DFT results

According to LDA, ScGa3N4 [P-43m] has an energy of mixing from ScN and GaN in the F-43m structure of 65.17 meV/atom.

According to LDA, cubic ordered Sc0.75Ga0.25N [P-43m] has an energy of mixing from ScN and GaN in the F-43m structure of 68.82 meV/atom.